Calculated properties

| formula | case | functional | remark | areal density of contacts between oxygen in the film and titanium in the electrode [per nm²] | smallest interatomic separation between film-side O and electrode-side Ti [Å] | interatomic distance averaged over O(film)···Ti(electrode) contacts [Å] | areal density of contacts between zirconium in the film and nitrogen in the electrode [per nm²] | smallest interatomic separation between film-side Zr and electrode-side N [Å] | interatomic distance averaged over Zr(film)···N(electrode) contacts [Å] |
|---|---|---|---|---|---|---|---|---|---|
| a shorted capacitor of tetragonal (P4mm) PbZr0.5Ti0.5O3 (001) between TiN(001) electrodes | 16 cation planes thick, ending in (Zr,Ti)O2 below and PbO above, ordered alloy, rock-salt TiN strained to fit the film, abrupt single-domain model, polarized toward the top interface, at the interface that the polarization points away from | r²SCAN+rVV10 | not checked against measurements; the electrode is strained by up to 5.5% | 12.6 | 2.00 | 2.01 | 3.1 | 2.36 | 2.36 |